First-principles data

| Formula | Space group | Functional | Remark | top zone-centre optical mode [cm^-1] |
|---|---|---|---|---|
| PbSnHfTiO6 | F-43m | MACE-MPA-0 (machine-learned potential) | without LO-TO splitting | 791 |